Calculated properties

Calculations on the (001) surface of NpS2 (P4/nmm) (14.9 Å film) with DFT-PBEsol yield a magnetic moment of 1.17 μB/atom.
Calculations on Rh7Co2 (No. 162) with DFT-PBEsol (remark: not the ground state) yield a magnetic moment of 0.44 μB/atom.
With r2SCAN+rVV10, we obtain for the (110) surface plane of Ti2CoPd (No. 123) (film 7.9 angstroms in thickness) (remark: doubtful) a magnetic moment of 0.07 μB/atom.
Calculations on the (11-20) surface plane of CoPdNi3 (No. 160) (film 7.6 angstroms in thickness) with BEEF-vdW yield a magnetic moment of 0.83 μB/atom.
With DFT-PBEsol, we obtain for the (001) surface plane of NiCu (No. 12) (film 7.7 angstroms in thickness) a magnetic moment of 0.11 μB/atom.
Calculations on CaCu3Si4O12 (No. 204) with DFT-r2SCAN yield a magnetic moment of 0.15 μB/atom.
With DFT-r2SCAN, we obtain for CrTiHfN3 (P3m1) (remark: not the ground state) a magnetic moment of 0.33 μB/atom.
With PBEsol+SOC, we obtain for B2 TmCd a magnetic moment of 0.57 μB/atom.
With DFT-PBEsol, we obtain for the (010) surface of AgTl2CrCl6 (C2/m) (6.9 Å film) a magnetic moment of 0.30 μB/atom.
Calculations on Co5Pd3 (No. 156) with DFT-PBEsol yield a magnetic moment of 1.21 μB/atom.
Calculations on a thin (11-20)-oriented layer of TiAuAl (thickness ≈ 11 Å, Ga substituted for the outermost Al) with DFT-HSE06 yield a magnetic moment of 0.34 μB/atom.
With DFT-HSE06, we obtain for the (110) surface plane of Ba2PoMnO6 (No. 225) (film 8.7 angstroms in thickness) (remark: not the ground state) a magnetic moment of 0.30 μB/atom.
With DFT-PBEsol, we obtain for MnFe5Ni4 (Pmmm) (remark: doubtful) a magnetic moment of 1.16 μB/atom.
Calculations on the (100) surface plane of Cs2MoOBr5 (No. 107) (film 7.5 angstroms in thickness) with HISS yield a magnetic moment of 0.11 μB/atom.
With DFT-PBEsol, we obtain for EuCdSn (No. 186) a magnetic moment of 2.33 μB/atom.
Calculations on the (10-10) surface plane of V2CrB6 (No. 191) (film 13.3 angstroms in thickness) with DFT-PBEsol yield a magnetic moment of 0.05 μB/atom.